Computed values

gaseous (CH3)2NCHCH2N(CH3)2
functional: ωB97M-V//ωB97X-D3(BJ)
remark: not checked against measurements; the ion is at best metastable
EA (adiabatic): -0.06 eV

gaseous Al(tBu)Cl2, name: (tert-butyl)dichloroaluminium
functional: B2GP-PLYP-D3(BJ)//ωB97X-D3(BJ)
remark: not checked against measurements
EA (adiabatic): 0.93 eV
vertical electron detachment energy of the anion: 1.95 eV

gaseous Rh(O)H, name: hydridooxorhodium
functional: PBE0-D3(BJ)//ωB97X-D3(BJ)
remark: not checked against measurements; a ground state's spin is unsure
EA (adiabatic): 1.68 eV
vertical electron detachment energy of the anion: 1.76 eV

gaseous Mo(CO)3(SMe2), name: tricarbonyl(dimethyl sulfide)molybdenum
functional: ωB97M-V//ωB97X-D3(BJ)
remark: not checked against measurements
EA (adiabatic): 0.86 eV

gaseous (CH3)2CS
functional: ωB97M-V//ωB97X-D3(BJ)
remark: not checked against measurements
EA (adiabatic): 0.23 eV

gaseous Ta(NH2)3, name: triamidotantalum
functional: ωB97M-V//ωB97X-D3(BJ)
remark: not checked against measurements; more diffuse functions might bind the anion more; the ion is at best metastable
EA (adiabatic): -0.11 eV

gaseous GeMe3(OAc), name: (acetato)trimethylgermane
functional: B2GP-PLYP-D3(BJ)//ωB97X-D3(BJ)
remark: not checked against measurements; the ion is at best metastable
adiabatic electron affinity (anion is a weakly bound complex of fragments): -0.77 eV
negative-ion vertical detachment energy (ion made up of loosely held fragments): 2.97 eV

gaseous SiH3SiHSiH2SiH3
functional: ωB97M-V//ωB97X-D3(BJ)
remark: not checked against measurements
EA (adiabatic): 2.36 eV

gaseous Mo(OAc)2, name: bis(acetato)molybdenum
functional: B2GP-PLYP-D3(BJ)//ωB97X-D3(BJ)
remark: not checked against measurements; a ground state's spin is unsure
EA (adiabatic): 0.27 eV
vertical electron detachment energy of the anion: 2.30 eV

gaseous SiMe3I, name: iodotrimethylsilane
functional: ωB97M-V//ωB97X-D3(BJ)
remark: not checked against measurements; the ion is at best metastable; a dipole-bound anion wouldn't show in this basis
adiabatic electron affinity (anion is a weakly bound complex of fragments): -0.23 eV

gaseous 4-NCC6H4NH2, name: 4-aminobenzonitrile
functional: B2GP-PLYP-D3(BJ)//ωB97X-D3(BJ)
remark: more diffuse functions might bind the anion more; the ion is at best metastable; a dipole-bound anion wouldn't show in this basis
EA (adiabatic): -0.33 eV

gaseous Hf(OMe)4(PH3), name: tetramethoxo(phosphine)hafnium
functional: r2SCAN-D4//ωB97X-D3(BJ)
remark: not checked against measurements; the ion is at best metastable
EA (adiabatic): -0.19 eV
vertical electron detachment energy of the anion: 0.94 eV

gaseous CF3COOH, name: trifluoroacetic acid
functional: PBE0-D3(BJ)//ωB97X-D3(BJ)
remark: this method's mean absolute error is over its lab check's limit; the ion is at best metastable
EA (adiabatic): 0.02 eV

gaseous Zn(NEt2)2, name: bis(diethylamido)zinc
functional: ωB97M-V//ωB97X-D3(BJ)
remark: not checked against measurements; the ion is at best metastable
EA (adiabatic): -0.26 eV
vertical electron detachment energy of the anion: 1.03 eV

gaseous GeH(tBu), name: (tert-butyl)hydridogermanium
functional: ωB97M-V//ωB97X-D3(BJ)
remark: not checked against measurements
EA (adiabatic): 0.91 eV

gaseous Al(SH), name: (sulfanyl)aluminium
functional: PBE0-D3(BJ)//ωB97X-D3(BJ)
remark: not checked against measurements; more diffuse functions might bind the anion more
EA (adiabatic): 0.43 eV
vertical electron detachment energy of the anion: 0.47 eV

gaseous SOF3, name: trifluorooxosulfur
functional: r2SCAN-D4//ωB97X-D3(BJ)
remark: this method's mean absolute error is over its lab check's limit
EA (adiabatic): 4.06 eV

gaseous Co(OAc)2, name: bis(acetato)cobalt
functional: B2GP-PLYP-D3(BJ)//ωB97X-D3(BJ)
remark: not checked against measurements; spin-contaminated
AEA (anion rearranges): 0.99 eV
vertical detachment energy of the isomerized anion: 2.18 eV

gaseous Ni(OMe), name: methoxonickel
functional: ωB97M-V//ωB97X-D3(BJ)
remark: not checked against measurements; a ground state's spin is unsure; an electronic state is unsure
EA (adiabatic): 1.14 eV

gaseous CH3C(N)NC(CH3)3
functional: ωB97M-V//ωB97X-D3(BJ)
remark: not checked against measurements
EA (adiabatic): 1.92 eV

gaseous CH3OCHF
functional: ωB97M-V//ωB97X-D3(BJ)
remark: not checked against measurements
AEA (anion rearranges): 2.99 eV

gaseous SiF(NH2), name: amidofluorosilicon
functional: ωB97M-V//ωB97X-D3(BJ)
remark: not checked against measurements; the ion is at best metastable
EA (adiabatic): -0.40 eV
vertical electron detachment energy of the anion: 0.36 eV

gaseous GaH2(NiPr2), name: (diisopropylamido)dihydridogallium
functional: ωB97M-V//ωB97X-D3(BJ)
remark: not checked against measurements; the ion is at best metastable
EA (adiabatic): -0.04 eV
vertical electron detachment energy of the anion: 0.72 eV

gaseous Si(CH2Ph)F2, name: (benzyl)difluorosilicon
functional: ωB97M-V//ωB97X-D3(BJ)
remark: not checked against measurements
EA (adiabatic): 2.04 eV

gaseous TiMe3, name: trimethyltitanium
functional: CCSD(T)//ωB97X-D3(BJ)
remark: not checked against measurements; a ground state's spin is unsure
EA (adiabatic): 0.48 eV
vertical electron detachment energy of the anion: 0.79 eV

gaseous InH3(PMe3), name: trihydrido(trimethylphosphine)indium
functional: r2SCAN-D4//ωB97X-D3(BJ)
remark: not checked against measurements; the ion is at best metastable; a dipole-bound anion wouldn't show in this basis
adiabatic electron affinity (anion is a weakly bound complex of fragments): -0.01 eV

gaseous CF2BrCFBr
functional: ωB97M-V//ωB97X-D3(BJ)
remark: not checked against measurements
adiabatic electron affinity (anion is a weakly bound complex of fragments): 2.92 eV

gaseous SiH2F2, name: difluorosilane
functional: PBE0-D3(BJ)//ωB97X-D3(BJ)
remark: this method's mean absolute error is over its lab check's limit; the ion is at best metastable
EA (adiabatic): -0.67 eV

gaseous Ga(OAc), name: (acetato)gallium
functional: r2SCAN-D4//ωB97X-D3(BJ)
remark: not checked against measurements; more diffuse functions might bind the anion more; the ion is at best metastable
EA (adiabatic): 0.15 eV
vertical electron detachment energy of the anion: 0.35 eV

gaseous SiHFI2, name: fluorodiiodosilane
functional: PBE0-D3(BJ)//ωB97X-D3(BJ)
remark: not checked against measurements
EA (adiabatic): 1.26 eV
vertical electron detachment energy of the anion: 2.63 eV

gaseous Co(NH2)2, name: diamidocobalt
functional: B2GP-PLYP-D3(BJ)//ωB97X-D3(BJ)
remark: not checked against measurements; spin-contaminated
EA (adiabatic): 0.64 eV
vertical electron detachment energy of the anion: 0.81 eV

gaseous Ir(dmae), name: (2-dimethylaminoethoxo)iridium
functional: PBE0-D3(BJ)//ωB97X-D3(BJ)
remark: not checked against measurements; a ground state's spin is unsure
EA (adiabatic): 0.62 eV
vertical electron detachment energy of the anion: 0.96 eV